Q: What does SOGGA give for Cu substituting for Mn in ScMnPd6 [P4/mmm] (1 in 4) (remark: doubtful: it includes the strain energy of another functional's geometry)?
A: The ΔE_sub is 0.58 eV.

Task: estimate the HSE06 result for a neutral Sn-on-Si antisite defect (site 5 of 5) in ordered Sn0.5Si2.5Ge2C [P1, #1] (24-atom supercell, referenced to the pure elements) (remark: doubtful: it includes the strain energy of another functional's geometry).
Answer: E_form 0.79 eV

Task: estimate the LDA result for a neutral vacant Pt site (next to 8 Al, 5 Pt and 1 Ru) in RuRhPt2Al4 [P4mm, #99] (32-atom supercell, referenced to the pure elements) (remark: doubtful: it includes the strain energy of another functional's geometry).
Answer: E_form 2.04 eV

Q: What does r2SCAN give for a Ru atom occupying an In lattice site (6-fold site) in In3S4 [I41/amd, #141] (on 1 of 12 sublattice sites) (remark: doubtful: it includes the strain energy of another functional's geometry)?
A: The ΔE_sub is -0.70 eV.

Q: What does r2SCAN give for a neutral As-on-Rh antisite defect in ZrRhAs [P31m, #157] (27-site supercell) (remark: doubtful: the average over energy may be far from the value at the Fermi level itself, and can even change the other way)?
A: The electronic density of states near the Fermi level (within about 0.4 eV) is 0.479 states/eV per atom.

Task: estimate the HSE06 result for a Pt atom occupying a Ta lattice site in M-type lutetium tantalate [C2/c, #15] (on 1 of 4 sublattice sites) (remark: doubtful: it includes the strain energy of another functional's geometry).
Answer: ΔE_sub 10.92 eV

Q: What does BLYP give for a neutral W vacancy (site 1 of 3) in TaNbW6 [P4/mmm] (32-atom cell, from the pure elements) (remark: doubtful: it includes the strain energy of another functional's geometry)?
A: The E_form is 4.09 eV.

Q: What does r2SCAN give for the (10-10) surface of SrCa2O3 [P-3m1] (9.0 Å film)?
A: The calculated E_g (direct) is 0.810 eV.

Q: What does MACE-MPA-0 (machine-learned potential) give for an Au atom occupying a Ta lattice site in C15 TaCr2 (on 1 of 8 sublattice sites)?
A: The ΔE_sub is 1.22 eV.

Task: estimate the HSE06+D3(BJ) result for ZrSnTe4 [Cmc21, #36].
Answer: calculated E_g (direct) 0.724 eV

Q: What does r2SCAN give for copper carbodiimide (100) [Cmcm, #63] (film thickness 4.5 Å)?
A: The surface energy σ is 0.62 J m-2.

Q: What does AM05 give for a Si atom occupying an Ag lattice site in tetragonal silver indium sulfide (on 1 of 10 sublattice sites) (remark: doubtful: it includes the strain energy of another functional's geometry)?
A: The ΔE_sub is 2.09 eV.

Task: estimate the PBEsol result for Ca2Mn2VO8 [C2, #5].
Answer: E_f -2.43 eV/atom

Q: What does r2SCAN give for Au2Ag3 (010) [Immm, #71] (film thickness 6.1 Å)?
A: The electron work function is 4.54 eV.

Task: estimate the HISS result for GaB2P3 (100) [Imm2, #44] (film thickness 10.1 Å).
Answer: calculated E_g (direct) 2.116 eV

Task: estimate the PBEsol result for ZrNb2Pt [Ama2, #40].
Answer: E_f -0.49 eV/atom